When an O atom (in C5H7O2; bonded to C, and to Zr of the surface; one of 2 alike) of reacted acetylacetone (enol) (split into C5H7O2 (on Zr) and H (on O)) on clean (1̄11)-oriented monoclinic ZrO₂ surface (coverage = 0.75/nm2) is calculated with PBEsol ΔSCF on r²SCAN+rVV10 geometries (remark: not checked against measurements; other products may be lower), the core-level O 1s binding-energy shift (relative to O bonded to C in gaseous Hacac) is -0.67 eV. When an O atom (neighbours Zn at 1.85 Å (which has 3 O), Ga at 1.90 Å (4 O), In at 2.12 Å (3 O); 2.68 Å from the defect) at an O vacancy (charge 0; the missing O was bonded to 2 In and 1 Zn; nearest metals In at 2.1 Å, In at 2.2 Å, Zn at 2.5 Å, Zn at 2.8 Å and Zn at 3.6 Å) in amorphous InGaZnO4 of low density (4.75 g/cm³) is calculated with LAK ΔSCF on r²SCAN geometries (remark: not checked against measurements; a learned potential made the glass), the core-level O 1s binding-energy shift (relative to its element's mean in the defect-free film) is 0.34 eV. We ran HSE06 ΔSCF on r²SCAN geometries on an O atom (neighbours Ga at 1.82 Å (which has 3 O), Ga at 1.87 Å (4 O), Ga at 1.98 Å (4 O); 2.84 Å from the defect) at an O vacancy holding one H (charge +1; as H on metal; the missing O was bonded to 2 Ga and 1 Zn; nearest metals Ga at 2.0 Å, Ga at 2.0 Å, Zn at 2.9 Å, Ga at 3.2 Å and Ga at 3.3 Å) in amorphous phase of In-Ga-Zn-O with 1:3:2 cation stoichiometry (remark: not checked against measurements; a learned potential made the glass; without the cell's charged background, about 0.2 eV higher per unit of positive charge) and found that its core-level O 1s binding-energy shift (relative to its element's mean in the defect-free film) is 0.68 eV. We ran r²SCAN ΔSCF on r²SCAN+rVV10 geometries on an O atom (bonded to C and Si, and to Si of the surface) of intact adsorbed SiMe3(OMe) on dried non-crystalline SiO₂ with strained, surface-exposed Si and free OH at an areal density of 1.4 nm⁻² (coverage = 0.69/nm2) (remark: not checked against measurements; one small patch, and a learned potential made the glass; the surface is metastable, as it has a lower form) and found that its core-level O 1s binding-energy shift (relative to O bonded to C and Si in gaseous SiMe3(OMe)) is 2.48 eV, its initial-state part of the O 1s shift (relative to O bonded to C and Si in gaseous SiMe3(OMe)) is 3.46 eV and its final-state (screening) part of the O 1s shift (relative to O bonded to C and Si in gaseous SiMe3(OMe)) is -0.98 eV. When a native oxygen interstitial (Oᵢ) in monoclinic hafnium oxide in P2₁/c (charge -2, atom: O with 3 Hf at 2.07 to 2.17 Å and 5 O at 2.34 to 2.60 Å, part of the defect) is calculated with PBEsol ΔSCF on r²SCAN geometries (remark: such values missed their lab check), the core-level O 1s binding-energy shift (relative to the mean over O's sites in the perfect crystal) is -1.43 eV. We ran PBEsol ΔSCF on HSE06 geometries on an O atom (bonded to 1 In at 2.10 Å and 2 Hf at 2.14 to 2.25 Å; 0.4 Å into the amorphous InGaZnO4 from the interface) in a stack of HfO₂ on InGaZnO₄ (both amorphous) (remark: atoms' shifts narrowly missed their lab check; one small model of the interface) and found that its core-level O 1s binding-energy shift (relative to the mean line inside the amorphous InGaZnO4) is -1.36 eV, its initial-state part of the O 1s shift (relative to the mean line inside the amorphous InGaZnO4) is -1.25 eV and its final-state (screening) part of the O 1s shift (relative to the mean line inside the amorphous InGaZnO4) is -0.11 eV. When an O atom (neighbours In at 2.06 Å (which has 4 O), In at 2.07 Å (5 O), In at 2.17 Å (5 O); 2.08 Å from the defect) at an O vacancy (charge +2; the missing O was bonded to 2 In and 1 Ga; nearest metals In at 2.3 Å, In at 2.4 Å, Ga at 2.6 Å, Zn at 3.4 Å and Ga at 3.5 Å) in amorphous phase of In-Ga-Zn-O with 3:1:2 cation stoichiometry is calculated with HSE06 ΔSCF on r²SCAN geometries (remark: not checked against measurements; a learned potential made the glass; without the cell's charged background, about 0.2 eV higher per unit of positive charge), the core-level O 1s binding-energy shift (relative to its element's mean in the defect-free film) is 0.17 eV. When an O atom (bonded to H and C, and to Zn of the surface; donating an H bond to O) of intact adsorbed acetic acid on hydroxylated wurtzite ZnO(0001) (5.6 bridging OH/nm²) (coverage = 0.92/nm2) is calculated with PBEsol ΔSCF on r²SCAN+rVV10 geometries (remark: not checked against measurements; the slab has an unscreened polarization field; at best metastable, as a reacted form is lower; a bond of the surface opens), the core-level O 1s binding-energy shift (relative to O bonded to H and C in gaseous AcOH) is -4.65 eV. When an O atom (bonded to 1 H at 0.97 Å and 3 Hf at 2.15 to 2.33 Å; bonded to the added H; 4.4 Å into the amorphous HfO2 from the interface) at interstitial H (charge +1; 4.6 Å into the amorphous HfO2 from the interface) in a stack of HfO₂ on SiO₂ (both amorphous) is calculated with PBEsol ΔSCF on HSE06 geometries (remark: atoms' shifts narrowly missed their lab check; one small model of the interface), the core-level O 1s binding-energy shift (relative to the mean line inside the amorphous HfO2 without the defect) is 1.89 eV, the initial-state part of the O 1s shift (relative to the mean line inside the amorphous HfO2 without the defect) is 1.22 eV and the final-state (screening) part of the O 1s shift (relative to the mean line inside the amorphous HfO2 without the defect) is 0.67 eV. We ran r²SCAN ΔSCF on HSE06 geometries on an O atom (bonded to 3 La at 2.29 to 2.63 Å; 2.4 Å into the amorphous La2O3 from the interface) in a stack of La₂O₃ on SiO₂ (both amorphous) (remark: atoms' shifts narrowly missed their lab check; one small model of the interface) and found that its core-level O 1s binding-energy shift (relative to the mean line inside the amorphous La2O3) is 0.02 eV. We ran r²SCAN ΔSCF on an O atom (neighbours Ga at 1.88 Å (which has 4 O), In at 2.11 Å (5 O), In at 2.25 Å (6 O); 3.24 Å from the defect) at an O vacancy holding one H (charge -1; as H on metal; the missing O was bonded to 2 In and 2 Zn; nearest metals Zn at 2.0 Å, Zn at 2.1 Å, In at 2.1 Å, In at 2.3 Å and In at 3.7 Å) in amorphous In-Ga-Zn oxide (In:Ga:Zn = 5:1:6) (remark: not checked against measurements; a learned potential made the glass; metals trap two of the electrons, and in HSE06 such forms are almost never as stable as charge +1; includes a lasting rearrangement of the glass; without the cell's charged background, about 0.2 eV higher per unit of positive charge) and found that its core-level O 1s binding-energy shift (relative to its element's mean in the defect-free film) is -0.05 eV. We ran HSE06 ΔSCF on an O atom (bonded to 1 Ga at 1.86 Å, 1 Zn at 1.98 Å and 1 In at 2.12 Å; 1.1 Å into the amorphous In3GaZn2O8 from the interface) in a stack of Al₂O₃ on In₃GaZn₂O₈ (both amorphous) (remark: atoms' shifts narrowly missed their lab check; one small model of the interface) and found that its core-level O 1s binding-energy shift (relative to the mean line inside the amorphous In3GaZn2O8) is 0.10 eV. We ran PBEsol ΔSCF on r²SCAN+rVV10 geometries on an O atom (bonded to H and C, and to Al of the surface) of intact adsorbed EtOH on amorphous Al₂O₃ surface at a coverage of 7.2 F atoms per nm² (coverage = 0.90/nm2) (remark: not checked against measurements; one small patch, and a learned potential made the glass; the surface is metastable, as it has a lower form) and found that its core-level O 1s binding-energy shift (relative to O bonded to H and C in gaseous EtOH) is 2.21 eV. When an O atom (bonded to 1 Si at 1.64 Å and 1 Hf at 1.96 Å with an angle of 128°; 2.0 Å into the amorphous SiO2 from the SiO2/HfO2 interface nearest the channel's upper face) in a stack of HfO2/SiO2 on Si0.75Ge0.25(001) strained to Si is calculated with r²SCAN ΔSCF on HSE06 geometries (remark: atoms' shifts narrowly missed their lab check; one small model of the interface; the alloy is an ordered stand-in; a final state kept from drawing electrons into an empty level), the core-level O 1s binding-energy shift (relative to the mean line inside the amorphous SiO2 on the channel's upper face) is -0.70 eV. We ran r²SCAN ΔSCF on an O atom (neighbours In at 2.10 Å (which has 5 O), Zn at 2.15 Å (4 O), In at 2.15 Å (5 O), In at 2.19 Å (6 O); 2.65 Å from the defect) at an O vacancy holding one H (charge +1; as H on metal; the missing O was bonded to 3 In and 1 Ga; nearest metals In at 2.2 Å, In at 2.3 Å, Zn at 2.8 Å, In at 2.8 Å and Ga at 3.3 Å) in amorphous phase of In-Ga-Zn-O with 4:1:1 cation stoichiometry (remark: not checked against measurements; a learned potential made the glass; without the cell's charged background, about 0.2 eV higher per unit of positive charge) and found that its core-level O 1s binding-energy shift (relative to its element's mean in the defect-free film) is -0.09 eV. We ran HSE06 ΔSCF on an O atom (bonded to 2 Si at 1.61 Å with an angle of 132°; 6.1 Å into the amorphous SiO2 from the interface) in a stack of (100)-oriented orthorhombic Hf₀.₅Zr₀.₅O₂ on amorphous SiO₂ (remark: atoms' shifts narrowly missed their lab check; one small model of the interface; the alloy is an ordered stand-in; includes this model's interface dipole) and found that its core-level O 1s binding-energy shift (relative to the mean line inside the orthorhombic Hf0.5Zr0.5O2) is 1.75 eV. When an O atom (of a hydroxyl; neighbours Ga at 2.02 Å (which has 3 O), In at 2.19 Å (5 O), In at 2.29 Å (7 O); H at 1.043 Å; 1.04 Å from the defect) at interstitial H (charge -1; as a hydroxyl; nearest metals Ga at 2.4 Å, In at 2.7 Å, In at 2.7 Å, In at 2.8 Å and In at 2.8 Å) in amorphous phase of In-Ga-Zn-O with 2:1:1 cation stoichiometry is calculated with LAK ΔSCF on r²SCAN geometries (remark: a learned potential made the glass; metals trap two of the electrons, and in HSE06 such forms are almost never as stable as charge +1; without the cell's charged background, about 0.2 eV higher per unit of positive charge), the core-level O 1s binding-energy shift (relative to its element's mean in the defect-free film) is 0.67 eV. When the O atom (of those within 4 Å) whose 1s level changes most at interstitial H (charge -1) in non-crystalline Ga-Zn oxide of metal composition Ga:Zn = 5:1 is calculated with LAK ΔSCF on r²SCAN geometries (remark: not checked against measurements; a learned potential made the glass; without the cell's charged background, about 0.2 eV higher per unit of positive charge; some sites include a lasting rearrangement of the glass; most sites probably have a lower form), the core-level O 1s binding-energy shift (relative to its element's mean in the defect-free film, mean over 8 sites) is -0.62 eV, the core-level O 1s binding-energy shift (relative to its element's mean in the defect-free film, lowest of 8 sites) is -0.98 eV, the core-level O 1s binding-energy shift (relative to its element's mean in the defect-free film, highest of 8 sites) is -0.22 eV, the core-level O 1s binding-energy shift (relative to its element's mean in the defect-free film, mean over the 3 sites where it's bonded to 2 Ga and 1 Zn) is -0.83 eV and the core-level O 1s binding-energy shift (relative to its element's mean in the defect-free film, mean over the 5 sites where it's bonded to 3 Ga) is -0.48 eV. When an O atom (bonded to C, and to 3 Mo of the surface) of intact adsorbed tBuCOOH on uncovered (110) face of molybdenum (coverage = 0.89/nm2) is calculated with PBEsol ΔSCF on r²SCAN+rVV10 geometries (remark: not checked against measurements), the core-level O 1s binding-energy shift (relative to O bonded to C in gaseous tBuCOOH, after adding the adsorbate-free surface's work function) is -1.14 eV. We ran HSE06 ΔSCF on an added O atom (bonded to 1 H at 0.96 Å and 1 Si at 1.65 Å with an angle of 114°; 0.3 Å into the amorphous SiO2 from the interface) at a regular Si-Si bond with added H and OH (charge 0; 0.6 Å into the Si from the interface) in a stack of model 2 of the SiO₂/Si(001) interface (remark: atoms' shifts narrowly missed their lab check; one small model of the interface) and found that its core-level O 1s binding-energy shift (relative to the mean line inside the amorphous SiO2 without the defect) is -0.61 eV. When an O atom (of a hydroxyl; neighbours In at 2.09 Å (which has 5 O), In at 2.17 Å (6 O); H at 0.980 Å; 0.98 Å from the defect) at interstitial H (charge +1; as a hydroxyl; nearest metals Zn at 2.3 Å, In at 2.6 Å, In at 2.8 Å, In at 2.9 Å and Zn at 3.2 Å) in non-crystalline In-Zn oxide of metal composition In:Zn = 1:2 is calculated with r²SCAN ΔSCF (remark: a learned potential made the glass; without the cell's charged background, about 0.2 eV higher per unit of positive charge), the core-level O 1s binding-energy shift (relative to its element's mean in the defect-free film) is 1.37 eV. When an O atom (neighbours Ga at 1.84 Å (which has 5 O), Ga at 1.89 Å (5 O), In at 2.13 Å (6 O); 2.68 Å from the defect) at an O vacancy holding two H (charge 0; as two H on metals; the missing O was bonded to 1 Ga and 3 Zn; nearest metals Zn at 1.7 Å, Zn at 1.9 Å, Zn at 1.9 Å, Ga at 2.4 Å and In at 3.5 Å) in amorphous phase of In-Ga-Zn-O with 1:2:1 cation stoichiometry is calculated with LAK ΔSCF on r²SCAN geometries (remark: not checked against measurements; a learned potential made the glass; includes a lasting rearrangement of the glass), the core-level O 1s binding-energy shift (relative to its element's mean in the defect-free film) is -0.79 eV. When an O atom (of a hydroxyl; neighbours In at 2.26 Å (which has 6 O), In at 2.32 Å (5 O), In at 2.41 Å (6 O); H at 0.990 Å; 0.99 Å from the defect) at interstitial H (charge +1; as a hydroxyl; nearest metals In at 2.6 Å, In at 2.7 Å, In at 2.9 Å, In at 3.0 Å and In at 3.2 Å) in non-crystalline In-Zn oxide of metal composition In:Zn = 5:1 is calculated with HSE06 ΔSCF on r²SCAN geometries (remark: a learned potential made the glass; without the cell's charged background, about 0.2 eV higher per unit of positive charge), the core-level O 1s binding-energy shift (relative to its element's mean in the defect-free film) is 1.58 eV. When an O atom (in C4H10AlO; bonded to C and Al) of the adsorbed product of the step Si-H* + AlMe2(OiPr) → Si-AlMe(OiPr)* + CH4 on Si(100)-(2×1), with one H on each dimer atom (coverage 0.85 per nm²) is calculated with HSE06 ΔSCF on r²SCAN+rVV10 geometries (remark: not checked against measurements; the product may have lower forms), the core-level O 1s binding-energy shift (relative to O bonded to C and Al in gaseous AlMe2(OiPr)) is -1.04 eV. When an O atom (bonded to C; accepting an H bond from O) of intact adsorbed acetylacetone (enol) on Ir(111)-(2×2) with 0.25 ML of O in fcc sites (coverage = 0.98/nm2) is calculated with RPBE ΔSCF on r²SCAN+rVV10 geometries (remark: not checked against measurements; a bond of the surface opens), the core-level O 1s binding-energy shift (relative to O bonded to C in gaseous Hacac, after adding the adsorbate-free surface's work function) is -1.11 eV. We ran LAK ΔSCF on r²SCAN geometries on an O atom (neighbours In at 2.12 Å (which has 6 O), In at 2.13 Å (6 O), In at 2.14 Å (4 O); 2.59 Å from the defect) at interstitial H (charge -1; as H on metal; nearest metals In at 1.8 Å, Ga at 1.9 Å, In at 2.8 Å, In at 3.0 Å and In at 3.2 Å) in amorphous phase of In-Ga-Zn-O with 3:1:1 cation stoichiometry (remark: not checked against measurements; a learned potential made the glass; usually not the lowest form at this charge; without the cell's charged background, about 0.2 eV higher per unit of positive charge) and found that its core-level O 1s binding-energy shift (relative to its element's mean in the defect-free film) is -0.73 eV. When an O atom (bonded to 3 Si at 1.81 to 1.85 Å; 4.5 Å from the defect's centre; 0.5 Å into the amorphous SiO2 from the interface) at an O vacancy (charge +1; spin moment 1 μB; 0.6 Å into the amorphous SiO2 from the interface) in a stack of SiO2 on 4H-SiC(11-20) is calculated with r²SCAN ΔSCF on HSE06 geometries (remark: atoms' shifts narrowly missed their lab check; one small model of the interface; the mean of any spin-split line), the core-level O 1s binding-energy shift (relative to the mean line inside the amorphous SiO2 without the defect) is 1.67 eV. We ran PBEsol ΔSCF on HSE06 geometries on an O atom (bonded to 1 Zn at 2.06 Å and 3 Hf at 2.15 to 2.20 Å; 4.7 Å from the defect's centre; 2.6 Å into the amorphous HfO2 from the interface) at an O vacancy (charge +2; 5.8 Å into the amorphous HfO2 from the interface) in a stack of amorphous HfO2 on amorphous InGa3Zn2O8 (remark: atoms' shifts narrowly missed their lab check; one small model of the interface) and found that its core-level O 1s binding-energy shift (relative to the same atom without the defect) is 0.86 eV, its initial-state part of the O 1s shift (relative to the same atom without the defect) is 0.87 eV and its final-state (screening) part of the O 1s shift (relative to the same atom without the defect) is -0.01 eV. When an O atom (of a hydroxyl; neighbours Zn at 1.98 Å (which has 5 O), Zn at 2.11 Å (4 O), In at 2.28 Å (5 O); H at 0.994 Å; 0.99 Å from the defect) at an O vacancy holding two H (charge +2; as one H on metal and a hydroxyl; the missing O was bonded to 2 In, 1 Ga and 1 Zn; nearest metals In at 2.1 Å, Zn at 2.2 Å, In at 2.2 Å, Ga at 2.4 Å and Ga at 3.7 Å) in amorphous phase of In-Ga-Zn-O with 10:1:1 cation stoichiometry is calculated with HSE06 ΔSCF on r²SCAN geometries (remark: a learned potential made the glass; without the cell's charged background, about 0.2 eV higher per unit of positive charge), the core-level O 1s binding-energy shift (relative to its element's mean in the defect-free film) is 1.16 eV. We ran r²SCAN ΔSCF on an oxygen divacancy (V_O–V_O) in cassiterite (tin dioxide) (charge +2, atom: O with 3 Sn at 2.04 to 2.09 Å, 2.8 Å from the defect) (remark: such values missed their lab check) and found that its core-level O 1s binding-energy shift (relative to the perfect crystal) is 0.80 eV, its initial-state part of the O 1s shift (relative to the perfect crystal) is 0.94 eV and its final-state (screening) part of the O 1s shift (relative to the perfect crystal) is -0.14 eV. When an O atom (bonded to 1 H at 0.98 Å, 1 Al at 1.94 Å and 1 Ga at 1.94 Å; bonded to the added H; 0.9 Å into the amorphous InGaZnO4 from the interface) at a Ga vacancy with added 2 H (charge -1; 2.0 Å into the amorphous InGaZnO4 from the interface) in a stack of amorphous Al2O3 on amorphous InGaZnO4 is calculated with r²SCAN ΔSCF on HSE06 geometries (remark: atoms' shifts narrowly missed their lab check; one small model of the interface; includes a wider rearrangement of the stack; a lower structure may be missing), the core-level O 1s binding-energy shift (relative to the same atom without the defect) is 1.03 eV. We ran HSE06 ΔSCF on r²SCAN+rVV10 geometries on a surface O atom (bonded to H and 2 La, and to Hf of the adsorbate; 0.1 Å above the adsorbate-free surface's top heavy atom) beside the adsorbed product of the step O-H* + Hf(NMe2)4 → O-Hf(NMe2)3* + HNMe2 on hydroxylated hexagonal La₂O₃(0001) with a surface OH concentration of 10.0 × 10¹⁴ cm⁻² (coverage = 0.83/nm2) (remark: its lab check passed, but had no case like this; one of several forms of this termination; the surface is metastable, as it has a lower form; the substrate's O line converged slowly; the product may have lower forms; a little less sure, as it converged slowly) and found that its core-level O 1s binding-energy shift (relative to the substrate's own line) is 2.81 eV.